Computed values

ordered Sn$_{0.25}$Ge$_{0.5}$Si$_{0.25}$O$_{2}$ in P2/m, neutral vacant O site (VO) (next to 2 Ge and 1 Sn), 48-atom cell, from the pure elements / HSE06 (remark: doubtful: it includes the strain energy of another functional's geometry) / formation energy: 4.29 eV
Pd$_{8}$AuIn$_{2}$ in Immm, (001) surface plane, 6.0 Å film / PBEsol / density of states within about 0.2 eV of the Fermi level: 0.976 states/eV per atom
Li2SnS3 in Cmc21 / PBEsol / hole mass (harmonic mean over directions): 0.700 m_e
Ti$_{3}$AsSe$_{3}$ in P6$_{3}$/m, (0001) surface plane, 8.8 Å film / HSE06 / calculated band gap: 0.00 eV
Y$_{3}$SeS$_{2}$ in P$\bar{3}$m1, neutral vacant Se site (VSe), 24-atom cell / OFR2 / density of states within about 0.4 eV of the Fermi level: 0.491 states/eV per atom
RhAsS in Pca21 / HSE06 / calculated band gap: 1.92 eV; vs experiment: RhAsS (phase not stated): band gap 1.2 eV
LaAu$_{5}$ in P6/mmm, substitutional Zn impurity at the Au site (ZnAu) (6-fold site), 10% Zn / AM05 / density of states within about 0.4 eV of the Fermi level: 0.589 states/eV per atom
Y8Cu3Au3Zn2 in I4/mmm / HSE06 / density of states within about 0.4 eV of the Fermi level: 0.515 states/eV per atom
La$_{2}$RuZn$_{3}$ in R$\bar{3}$m, neutral vacant Zn site (VZn), 24-atom cell, from the pure elements / PET-OMAD-S (machine-learned potential) / formation energy: 1.08 eV
tellurium(VI) oxide in R$\bar{3}$c, substitutional In impurity at the Te site (InTe), 1 in 8 / SCAN / net spin moment of the cell: 3 μB / largest spin moment on one atom: 0.300 μB
MnFePdNi in P3m1, (11$\bar{2}$0) surface plane, 5.1 Å film / HSE06 / density of states within about 0.2 eV of the Fermi level: 0.197 states/eV per atom / spin polarisation near the Fermi level: 20.13 % / largest spin moment on one atom: 4.143 μB
Ni2In3Sn in Pn-3m / SevenNet-l3i5 (machine-learned potential) / transverse speed of sound in a polycrystal: 1.708 km/s / elastic Debye temperature: 210.6 K